Simulation summary

- Ag3NbS4 (I-43m): AM05 harmonic mean of the directional hole effective masses 0.984 m_0
- ZrNb2Si2 (P4/mbm): PET-OMAD-S (machine-learned potential) lowest zone-centre optic mode frequency (negative when imaginary) 117.7 1/cm
- monoclinic Ba1 O9 Si4 (#5): r²SCAN (remark: without LO-TO splitting) top zone-centre optical mode 1036 1/cm
- monoclinic ordered K0.25Na0.25Li0.5BeSb (#12): r²SCAN electron effective mass 0.40 m_0